First-principles data

- PdGa on ZnO(10-10): r2SCAN with HSE06 band edges (remark: this method failed its lab check) φ_Bn 0.19 eV, φ_Bp 2.31 eV
- film of Lu3Si5 on Si(111), with interfacial Se: r2SCAN with HSE06 band edges (remark: this method failed its lab check) φ_Bn 0.14 eV, φ_Bp 0.98 eV
- film of Ru(0001) on MoN(0001): r2SCAN+rVV10 interfacial work of separation 3.97 J m-2, W_ad (capped at 2γ_metal) 3.97 J m-2, equilibrium contact angle 77 °, equilibrium interface separation d_eq 1.27 Å
- Fm-3m Pt(111) on C2/m As2Te3(100): r2SCAN+rVV10 shortest nearest-neighbor distance across the interface 2.37 Å, interface dipole potential step ΔV 1.32 eV
- P63/mmc BaNiO3(11-20) on P-4m2 HgCdTe2(100) [zincblende (110)]: r2SCAN+rVV10 with HSE06 band edges E_v(BaNiO3) - E_v(HgCdTe2) -2.05 eV, E_c(BaNiO3) - E_c(HgCdTe2) 0.71 eV
- Ni3B(001) on Cu2CdSiS4(110): r2SCAN+rVV10 with HSE06 band edges (remark: this method failed a lab check: a barrier's change between two metals on one substrate) φ_Bn 1.14 eV, φ_Bp 1.22 eV
- amorphous La0.8P0.2O1.7 on 4H-SiC: r2SCAN (remark: a learned potential made the glass) volumetric mass density of the gate dielectric 5.469 g/cm³, optical dielectric constant of the insulator 3.669
- CoSi(100)/TaNi2(001) stack: r2SCAN+rVV10 interfacial work of separation 4.49 J m-2, shortest nearest-neighbor distance across the interface 2.29 Å, contact potential difference V_CPD -0.58 eV
- interfacial C_Si in the C49-TiSi2(021)/Si(110) contact, impurity sheet density 0.6×10¹⁴ cm⁻²: r2SCAN (remark: an idealized interface; this method failed its lab check) change in n-type Schottky barrier height (doped − undoped) 0.00 eV
- film of ErSi on Si(001), with interfacial Te: r2SCAN energy per unit interface area 0.88 J m-2
- InAlAs2–Ba0.9Hf0.1O1.1 interface: dielectric-dependent PBE0 (remark: a learned potential made the glass; this method failed its lab check) calculated band gap of the dielectric 4.102 eV
- Nb3Cr on amorphous SiO2: r2SCAN (remark: a learned potential made the glass) EWF 3.943 eV, work function of the separated electrode 3.752 eV
- film of Al(111) on NaCl(001): r2SCAN+rVV10 (remark: this method failed a lab check: a work of adhesion's change between two substrates) interfacial work of separation 0.25 J m-2, W_ad (capped at 2γ_metal) 0.25 J m-2, equilibrium contact angle 139 °; vs experiment: Al on NaCl: work of adhesion 0.334 J/m²
- film of LaSe on InGaP2(001): r2SCAN energy per unit interface area 0.21 J m-2
- Ti3Al(0001)/MgAl2O4(111) stack: r2SCAN+rVV10 shortest nearest-neighbor distance across the interface 2.01 Å, interface dipole potential step ΔV 4.09 eV
- Cmcm VB(111) on Pmc21 AlInN2(110) [wurtzite (10-10)]: r2SCAN+rVV10 (remark: this method failed a lab check: work of separation) interfacial work of separation 2.75 J m-2